Calculated properties

With r2SCAN, we obtain for KInZrS4 [P21/m] a formation energy of -1.44 eV atom⁻¹.
With r²SCAN+rVV10, we obtain for Tl2SnS3 [C2/m] a formation energy of -0.50 eV atom⁻¹.
Calculations on BaCaY2Te5 [Cmcm] with r²SCAN+rVV10 yield a formation energy of -1.84 eV atom⁻¹.
Calculations on LuInO3 [R3c] with HSE06 yield a formation energy of -2.61 eV atom⁻¹.
Calculations on KAg4AsO4 [F-43m] with r2SCAN yield a formation energy of -0.81 eV atom⁻¹.
With PBE, we obtain for Sc3Ru2Si3 [Cmcm] a formation energy of -0.89 eV atom⁻¹.
With r2SCAN, we obtain for MnSbO2Cl [P21/c] a formation energy of -1.59 eV atom⁻¹.
Calculations on K2AgBS3 [C2/c] with r²SCAN+rVV10 yield a formation energy of -0.88 eV atom⁻¹.
Calculations on KNaNi2O4 [P-1] with r²SCAN+U yield a formation energy of -1.26 eV atom⁻¹.
With r²SCAN+rVV10, we obtain for LiBa3N [P63/mmc] a formation energy of -0.40 eV atom⁻¹.
With r²SCAN+rVV10, we obtain for Zn3MoN4 [I-42m] a formation energy of -0.38 eV atom⁻¹.
Calculations on Ag2Au4S3 [P-3m1] with r²SCAN+rVV10 yield a formation energy of -0.03 eV atom⁻¹.
Calculations on Sr2ZrGeO6 [I4/m] with r2SCAN yield a formation energy of -3.05 eV atom⁻¹.
With r2SCAN, we obtain for LiMn6Sn6 [P6/mmm] a formation energy of -0.08 eV atom⁻¹.
With r²SCAN+rVV10, we obtain for NH4VCl3 [Cmcm] a formation energy of -1.06 eV atom⁻¹.
With PBE, we obtain for Ge(SeO3)2 [P21/c] a formation energy of -0.99 eV atom⁻¹.